Simulation summary

Q: What does r2SCAN+rVV10 + transition-state theory with a kT/h prefactor give for an S vacancy near the interface of amorphous HfO2 on one-layer MoS2 (1.5 Å into the monolayer MoS2 from interface 2, total charge +1, reaction: H in the S vacancy → the vacancy + H on a nearby anion) (remark: one path at one site in one model; the products have a lower arrangement; not checked against measurements)?
A: The log10 of the backward rate constant in s⁻¹, including ZPE correction, at 125 °C is -14.8 and the log10 of the backward rate constant in s⁻¹, including ZPE correction, at 400 °C is -3.3.

Task: estimate the r2SCAN meta-GGA result for an O atom (bonded to 1 Ga and 2 Zn; 2.56 Å from the defect) at interstitial H (charge -1; as a hydroxyl; nearest metals Ga at 2.3 Å, Ga at 2.5 Å, Ga at 2.5 Å, Zn at 3.0 Å and Zn at 3.5 Å) in a-Ga-Zn-O (cation ratio Ga:Zn = 1:2) (remark: not checked against measurements; a learned potential made the glass; metals trap two of the electrons, and in HSE06 such forms are almost never as stable as charge +1; without the cell's charged background, about 0.2 eV higher per unit of positive charge; with the core hole its sign may differ).
Answer: O 1s BE shift (initial state only) vs. mean O BE of the defect-free film -0.77 eV and initial-state ΔBE(O 1s) vs. the same atom without the defect -0.53 eV